Calculated properties

Q: What does PBEsol give for CrNb3 (C2/m)?
A: The unit-cell edge length a is 5.563 Å, the b-axis lattice constant is 8.927 Å, the lattice parameter c is 3.160 Å, the density ρ is 8.597 g cm⁻³, the average nearest-neighbour interatomic distance is 2.669 Å and the average bond length from Nb to its 14 closest atoms is 2.933 Å.

Task: estimate the AM05 result for Ni5Co2Fe3 (P3m1).
Answer: density of states within about 0.4 eV of the Fermi energy 1.298 states/eV per atom, spin polarisation near the Fermi level -38.48 % and largest local magnetic moment (spin contribution) 2.350 μB

Q: What does HSE06 give for Ge substituting for B in LiSrBO3 (P21/c) (1 in 4)?
A: The substitution energy is 4.83 eV.

Task: estimate the LDA result for Co7Pd2Ni (P3m1).
Answer: density of states within about 0.4 eV of the Fermi energy 0.982 states/eV per atom, spin polarisation near the Fermi level -61.07 % and largest local magnetic moment (spin contribution) 1.811 μB